{"compound": "CH₃OH(ads) → CH₃O(ads) + H(ads) on Ir(211) with 1.6 nm⁻² of preadsorbed hexafluoroacetylacetonate", "system": "1.82 nm² cell, hfac: hexafluoroacetylacetonate", "method": "harmonic transition-state theory on optB88-vdW//rev-vdW-DF2", "remark": "the same calculation in rev-vdW-DF2 missed its lab check on clean surfaces' barriers", "log10 of the forward rate constant in s⁻¹ (200 °C)": 5.4, "log10 of the forward rate constant in s⁻¹ (300 °C)": 6.7, "log10 of the forward rate constant in s⁻¹ (400 °C)": 7.7, "log10 of the backward rate constant in s⁻¹ (300 °C, per site at unit coverages)": 3.3}
{"compound": "Rh(acac)(CO)₂_ad → Rh(CH₃C(O)CHC(CH₂)O)(CO)₂_ad + H_ad on rhodium (211) bearing 7.9 preadsorbed O per nm²", "system": "1.78 nm² cell, acac: acetylacetonate", "method": "harmonic transition-state theory on RPBE//rev-vdW-DF2", "remark": "the surface itself rearranges; the layer rearranges into a higher form than its reference, and a lower one may exist; may be too fast, as any rise to the separated fragments isn't counted; the reactant is unbound in this method, so this means little", "log10 of the forward rate constant in s⁻¹ (200 °C)": -4.7, "log10 of the forward rate constant in s⁻¹ (300 °C)": -1.8, "log10 of the forward rate constant in s⁻¹ (400 °C)": 0.2}
{"compound": "reaction Ni(iPr-amd)2* → Ni(CH3CH(CH3)NC(CH2)NCH(CH3)CH3)(iPr-amd)* + H* on Ni/Si-terminated NiSi(111) precovered with 1.3 N(CH3)2 per nm²", "system": "1.54 nm² cell, iPr-amd: N,N'-diisopropylacetamidinate", "method": "harmonic transition-state theory on RPBE//rev-vdW-DF2", "remark": "the layer rearranges into a higher form than its reference, and a lower one may exist; may be too fast, as any rise to the separated fragments isn't counted; the reactant is unbound in this method, so this means little", "log10 of the forward rate constant in s⁻¹ (200 °C)": -0.3, "log10 of the forward rate constant in s⁻¹ (300 °C)": 1.9, "log10 of the forward rate constant in s⁻¹ (400 °C)": 3.5}
{"compound": "Zr(CH₃CH(CH₂)CH₃)F₃* -> ZrF₃* + CH₃CH(CH₂)CH₃* on D023-ZrAl₃(110), Al terminated", "method": "harmonic transition-state theory on rev-vdW-DF2", "remark": "this method missed its lab check on barriers", "log10 of the forward rate constant in s⁻¹ (200 °C)": 0.4, "log10 of the forward rate constant in s⁻¹ (300 °C)": 2.6, "log10 of the forward rate constant in s⁻¹ (400 °C)": 4.2, "log10 of the backward rate constant in s⁻¹ (300 °C, per site at unit coverages)": 5.6}
{"compound": "the reaction Ru(cymene)(chd)* → Ru(cyclo[CH2CHCHCHCHCH])(cymene)* + H* on Ru(0001) precovered with 5.0 O per nm²", "system": "1.59 nm² cell, chd: 1,3-cyclohexadiene, cymene: p-cymene", "method": "harmonic transition-state theory on r2SCAN+rVV10//rev-vdW-DF2", "remark": "the same calculation in rev-vdW-DF2 missed its lab check on clean surfaces' barriers; may be too fast, as any rise to the separated fragments isn't counted", "log10 of the forward rate constant in s⁻¹ (200 °C)": 5.7, "log10 of the forward rate constant in s⁻¹ (300 °C)": 7.0, "log10 of the forward rate constant in s⁻¹ (400 °C)": 8.0}
{"compound": "SiCl₄* → SiCl₃* + Cl* on O-precovered, Si-terminated tetragonal WSi₂(112) (2.4 O/nm²)", "system": "1.24 nm² cell", "method": "harmonic transition-state theory on optB88-vdW//rev-vdW-DF2", "remark": "the same calculation in rev-vdW-DF2 missed its lab check on clean surfaces' barriers; the layer rearranges into a lower form than its reference; the layer has a lower arrangement that the search missed; counts from the reactant's rearranged layer; the top may be too high, as its layer is in a higher form than the reactant's", "log10 of the forward rate constant in s⁻¹ (200 °C)": 2.4, "log10 of the forward rate constant in s⁻¹ (300 °C)": 4.2, "log10 of the forward rate constant in s⁻¹ (400 °C)": 5.4}
{"compound": "the reaction CH3OH* → CH3O* + H* on Al/Cu-terminated η2-CuAl(001) (axes b < c < a)", "method": "harmonic transition-state theory on r2SCAN+rVV10//rev-vdW-DF2", "remark": "the same calculation in rev-vdW-DF2 missed its lab check on barriers", "log10 of the forward rate constant in s⁻¹ (200 °C)": 7.7, "log10 of the forward rate constant in s⁻¹ (300 °C)": 8.6, "log10 of the forward rate constant in s⁻¹ (400 °C)": 9.2, "log10 of the backward rate constant in s⁻¹ (300 °C, per site at unit coverages)": 2.2, "log10 of the reaction probability per collision from the gas (300 °C)": 0.0}
{"compound": "reaction MoH2Cp2* + H* → MoHCp2* + H2* on Mo(111)", "method": "harmonic transition-state theory on rev-vdW-DF2", "remark": "this method missed its lab check on barriers; an adsorbate's ring lies on the surface, and has nearly left its metal; the barrier may be far too high, as the path may not begin at the reactant's lowest pose", "log10 of the forward rate constant in s⁻¹ (200 °C, per site at unit coverages)": -17.5, "log10 of the forward rate constant in s⁻¹ (300 °C, per site at unit coverages)": -12.2, "log10 of the forward rate constant in s⁻¹ (400 °C, per site at unit coverages)": -8.4}
{"compound": "loss of one H atom from adsorbed CH₃NC(CH₃)N to the surface, forming CH₃NC(CH₂)N* and H*, on Al-terminated NiAl(100)", "method": "harmonic transition-state theory on r2SCAN+rVV10//rev-vdW-DF2", "remark": "the same calculation in rev-vdW-DF2 missed its lab check on barriers", "log10 of the forward rate constant in s⁻¹ (200 °C)": 0.7, "log10 of the forward rate constant in s⁻¹ (300 °C)": 2.8, "log10 of the forward rate constant in s⁻¹ (400 °C)": 4.2, "log10 of the backward rate constant in s⁻¹ (300 °C, per site at unit coverages)": -2.7}
{"compound": "the reaction Hf(CH3O)(MeCp)2* → Hf(CH3O)(MeCp)* + (MeCp)* on Hf/N-terminated HfN(100)", "method": "harmonic transition-state theory on RPBE//rev-vdW-DF2", "remark": "only an estimate, as no saddle converged", "log10 of the forward rate constant in s⁻¹ (200 °C)": 11.2, "log10 of the forward rate constant in s⁻¹ (300 °C)": 11.6, "log10 of the forward rate constant in s⁻¹ (400 °C)": 11.9, "log10 of the backward rate constant in s⁻¹ (300 °C, per site at unit coverages)": 2.8}
{"compound": "oxygen transfer from adsorbed HCHO to the N-terminated ε-TaN(101̄1) surface to form adsorbed CH₂", "method": "harmonic transition-state theory on r2SCAN+rVV10//rev-vdW-DF2", "remark": "the same calculation in rev-vdW-DF2 missed its lab check on barriers", "log10 of the forward rate constant in s⁻¹ (200 °C)": 4.4, "log10 of the forward rate constant in s⁻¹ (300 °C)": 5.9, "log10 of the forward rate constant in s⁻¹ (400 °C)": 7.0, "log10 of the backward rate constant in s⁻¹ (300 °C, per site at unit coverages)": -8.0, "log10 of the reaction probability per collision from the gas (300 °C)": 0.0}
{"compound": "process Mo(NH₃)I₂(a) → Mo(NH₂)(HI)I(a) on a β-Mo₂N(001) slab terminated by Mo/N", "method": "harmonic transition-state theory on optB88-vdW//rev-vdW-DF2", "remark": "the same calculation in rev-vdW-DF2 missed its lab check on barriers; the barrier may be far too high, as the path may not begin at the reactant's lowest pose; only an estimate, as no saddle converged", "log10 of the forward rate constant in s⁻¹ (200 °C)": -10.1, "log10 of the forward rate constant in s⁻¹ (300 °C)": -5.9, "log10 of the forward rate constant in s⁻¹ (400 °C)": -2.9, "log10 of the backward rate constant in s⁻¹ (300 °C)": 3.6}
{"compound": "reaction Al(C2H5)(Cp)* → Al(C2H5)* + (Cp)* on Al/Sc-terminated Al3Sc(111)", "method": "harmonic transition-state theory on rev-vdW-DF2", "remark": "this method missed its lab check on barriers", "log10 of the forward rate constant in s⁻¹ (200 °C)": 10.5, "log10 of the forward rate constant in s⁻¹ (300 °C)": 10.8, "log10 of the forward rate constant in s⁻¹ (400 °C)": 11.1, "log10 of the backward rate constant in s⁻¹ (300 °C, per site at unit coverages)": 3.3}
{"compound": "reaction AlI3* → AlI2* + I* on Al-terminated γ-TiAl(110) precovered with 3.7 CH3CH(CH3)O per nm²", "system": "1.37 nm² cell", "method": "harmonic transition-state theory on r2SCAN+rVV10//rev-vdW-DF2", "remark": "the same calculation in rev-vdW-DF2 missed its lab check on clean surfaces' barriers; the surface itself rearranges; the layer rearranges into a higher form than its reference, and a lower one may exist; it may split as it lands; the saddle has no imaginary mode on a rigid slab; the search may have missed a lower arrangement of the layer; the barrier may be too low, as DFT didn't follow the whole path; an earlier saddle may be higher; the slab's lower magnetic state isn't used; may be too fast, as any rise to the separated fragments isn't counted", "log10 of the forward rate constant in s⁻¹ (200 °C)": 9.6, "log10 of the forward rate constant in s⁻¹ (300 °C)": 10.1, "log10 of the forward rate constant in s⁻¹ (400 °C)": 10.4}
{"compound": "Zn(C₂H₅)* + H* → Zn* + C₂H₆* on the Pt(111) surface", "method": "harmonic transition-state theory on RPBE//rev-vdW-DF2", "log10 of the forward rate constant in s⁻¹ (200 °C, per site at unit coverages)": 1.1, "log10 of the forward rate constant in s⁻¹ (300 °C, per site at unit coverages)": 3.1, "log10 of the forward rate constant in s⁻¹ (400 °C, per site at unit coverages)": 4.4, "log10 of the backward rate constant in s⁻¹ (300 °C, per site at unit coverages)": 3.2}
{"compound": "reaction Co(Cp)* → Co(cyclo[CCHCHCHCH])* + H* on Co/Si-terminated CoSi2(110)", "method": "harmonic transition-state theory on optB88-vdW//rev-vdW-DF2", "remark": "the same calculation in rev-vdW-DF2 missed its lab check on barriers", "log10 of the forward rate constant in s⁻¹ (200 °C)": 4.5, "log10 of the forward rate constant in s⁻¹ (300 °C)": 6.1, "log10 of the forward rate constant in s⁻¹ (400 °C)": 7.3, "log10 of the backward rate constant in s⁻¹ (300 °C, per site at unit coverages)": 5.4}
{"compound": "reaction NiCp(NO)* → Ni(NO)* + (Cp)* on Si-terminated NiSi2(111) precovered with 7.8 H per nm²", "system": "1.15 nm² cell", "method": "harmonic transition-state theory on RPBE//rev-vdW-DF2", "remark": "the layer rearranges into a higher form than its reference, and a lower one may exist; the path may rise further; only an estimate, as no saddle converged; may be too fast, as any rise to the separated fragments isn't counted; the reactant is unbound in this method, so this means little", "log10 of the forward rate constant in s⁻¹ (200 °C)": -1.9, "log10 of the forward rate constant in s⁻¹ (300 °C)": 0.7, "log10 of the forward rate constant in s⁻¹ (400 °C)": 2.6}
{"compound": "MoCl₄* + SiH₃* → MoCl₃* + SiH₃Cl* on Mo₅Si₃(110) (Si termination)", "method": "harmonic transition-state theory on optB88-vdW//rev-vdW-DF2", "remark": "the same calculation in rev-vdW-DF2 missed its lab check on barriers; a bond is so stretched that an adsorbate may be little more than its pieces; the barrier may be far too high, as the path may not begin at the reactant's lowest pose; the path may not begin at the reactant's pose", "log10 of the forward rate constant in s⁻¹ (200 °C, per site at unit coverages)": -0.9, "log10 of the forward rate constant in s⁻¹ (300 °C, per site at unit coverages)": 1.6, "log10 of the forward rate constant in s⁻¹ (400 °C, per site at unit coverages)": 3.3}
{"compound": "reaction Al(N(CH3)2)Cl2* → Al(N(CH3)2)Cl* + Cl* on Al/Cu-terminated θ-CuAl2(101)", "method": "harmonic transition-state theory on r2SCAN+rVV10//rev-vdW-DF2", "remark": "the same calculation in rev-vdW-DF2 missed its lab check on barriers", "log10 of the forward rate constant in s⁻¹ (200 °C)": 8.5, "log10 of the forward rate constant in s⁻¹ (300 °C)": 9.2, "log10 of the forward rate constant in s⁻¹ (400 °C)": 9.7, "log10 of the backward rate constant in s⁻¹ (300 °C, per site at unit coverages)": 10.0, "log10 of the reaction probability per collision from the gas (300 °C)": 0.0}
{"compound": "reaction AlH2(iPr-amd)* → AlH2* + iPr-amd* on Co(0001)", "system": "iPr-amd: N,N'-diisopropylacetamidinate", "method": "harmonic transition-state theory on optB88-vdW//rev-vdW-DF2", "remark": "the same calculation in rev-vdW-DF2 missed its lab check on barriers; only an estimate, as no saddle converged; a reactant or product has no intact minimum; further bonds break past the saddle", "log10 of the forward rate constant in s⁻¹ (200 °C)": -3.2, "log10 of the forward rate constant in s⁻¹ (300 °C)": -0.6, "log10 of the forward rate constant in s⁻¹ (400 °C)": 1.2, "log10 of the reaction probability per collision from the gas (300 °C)": -1.6}
{"compound": "dissociation of adsorbed SiCl₃F into adsorbed SiCl₃ and F on the Si/Ti-terminated Ti₅Si₃(0001) surface", "method": "harmonic transition-state theory on RPBE//rev-vdW-DF2", "remark": "the program warned about an electronic state; the barrier may be too low, as DFT didn't follow the whole path", "log10 of the forward rate constant in s⁻¹ (200 °C)": 9.9, "log10 of the forward rate constant in s⁻¹ (300 °C)": 10.4, "log10 of the forward rate constant in s⁻¹ (400 °C)": 10.7, "log10 of the backward rate constant in s⁻¹ (300 °C, per site at unit coverages)": -2.4, "log10 of the reaction probability per collision from the gas (300 °C)": 0.0}
{"compound": "reaction Si₂H₆* → SiH₃SiH₂* + H* on Si-terminated tetragonal MoSi₂(112) precovered with 9.7 CO per nm²", "system": "1.24 nm² cell", "method": "harmonic transition-state theory on optB88-vdW//rev-vdW-DF2", "remark": "the same calculation in rev-vdW-DF2 missed its lab check on clean surfaces' barriers; the surface itself rearranges; the layer has a lower arrangement that the search missed; the layer rearranges into a higher form than its reference, and a lower one may exist; may include a further rebuilding of the surface; a lower path may have been missed", "log10 of the forward rate constant in s⁻¹ (200 °C)": -14.5, "log10 of the forward rate constant in s⁻¹ (300 °C)": -9.9, "log10 of the forward rate constant in s⁻¹ (400 °C)": -6.7}
{"compound": "Co(CO)₄(ads) → Co(CO)₃(ads) + CO(ads) on CoAl(110) (Al/Co termination, Al precoverage 14.3 nm⁻²)", "system": "0.91 nm² cell", "method": "harmonic transition-state theory on r2SCAN+rVV10//rev-vdW-DF2", "remark": "the same calculation in rev-vdW-DF2 missed its lab check on clean surfaces' barriers; the surface itself rearranges; no saddle was found on the path; the slab's lower magnetic state isn't used; may be too fast, as any rise to the separated fragments isn't counted", "log10 of the forward rate constant in s⁻¹ (200 °C)": 6.6, "log10 of the forward rate constant in s⁻¹ (300 °C)": 7.5, "log10 of the forward rate constant in s⁻¹ (400 °C)": 8.1, "log10 of the reaction probability per collision from the gas (300 °C)": 0.0}